Computed values

TiMoAl2(010) (Imm2, no. 44), 6.3 Å slab by optB88-vdW -> work function 4.5 eV
MgZr2Mo (P4/mmm), (110) surface, 7.2 Å film by DFT (LDA) -> work function 4.4 eV